* lone Al atom on a substrate-free pristine GaS single layer: HSE06+rVV10 on r²SCAN+rVV10 geometries (remark: not checked against measurements) barrier to pass through the sheet from where it lands 1.24 eV
* palladium–antimony neutral-atom pair in isolation, lowest electronic state found, relative to the separate atoms: scalar-relativistic r²SCAN (remark: not checked against measurements) interaction energy (2.4 Å apart) -2.096 eV
* the reaction W(C6H6)2* → W(C6H6)* + C6H6* on Si-terminated tetragonal WSi2(112): harmonic transition-state theory on RPBE//rev-vdW-DF2 (remark: the path may rise further; the barrier may be far too high, as the path may not begin at the reactant's lowest pose; only an estimate, as no saddle converged) log10 of the forward rate constant in s⁻¹ (200 °C) -4.3, log10 of the forward rate constant in s⁻¹ (300 °C) -1.1, log10 of the forward rate constant in s⁻¹ (400 °C) 1.1, log10 of the backward rate constant in s⁻¹ (300 °C, per site at unit coverages) -28.3, log10 of the reaction probability per collision from the gas (300 °C) -19.9
* the aqueous cleavage of the Si-Cl bond of Si(OSiH3)2(OH)-Cl (a cluster model of SiO2 with leftover Cl) by acid hydrolysis with H3O⁺, 3 further explicit waters, etchant at 1 mol/L, associative path: ωB97M-V/SMD//B3LYP-D4 (remark: this method missed its lab check; the change with temperature is unreliable; probably too high, as the hydronium must stay beside the bond) Gibbs energy barrier at 80 °C (largest rise from the reactants or any minimum reached first) 82.1 kJ/mol, log10 of the Eyring rate per bond in s⁻¹ (80 °C, 1 mol/L of etchant) 0.7, Gibbs energy barrier at 160 °C (largest rise from the reactants or any minimum reached first) 100.1 kJ/mol, log10 of the Eyring rate per bond in s⁻¹ (160 °C, 1 mol/L of etchant) 0.9